Simulation summary

Zr₃C₂ (space group P6₃/mmc) | vdW-DF-cx (remark: doubtful: it includes the strain energy of another functional's geometry) | formation energy -0.80 eV/atom
GeO₂ (space group I4₁/amd) | rSCAN (remark: doubtful: it includes the strain energy of another functional's geometry) | formation energy -1.76 eV/atom [observed: GeO2 (phase not stated): formation enthalpy -580 kJ/mol, or -2.004 eV/atom (298 K)]
Hf₂CS₂ (space group I4/mmm) | r²SCAN+D3(BJ) | formation energy -1.09 eV/atom
Al₃NiRu (space group I4mm) | SevenNet-l3i5 (machine-learned potential) | formation energy -0.63 eV/atom
MoP (space group P6₃/mmc), starting from the NiAs-type structure | DFT-LDA (remark: doubtful: it includes the strain energy of another functional's geometry) | formation energy -0.73 eV/atom
TaAuO₄ (space group P2/c) | DFT (PBE) | formation energy -1.49 eV/atom
SnGe₃Se₃Te (space group Pm) | DFT (PBEsol) (remark: doubtful: it includes the strain energy of another functional's geometry) | formation energy -0.20 eV/atom
SbPbAsO6 (space group P312) | DFT (PBE) | formation energy -1.30 eV/atom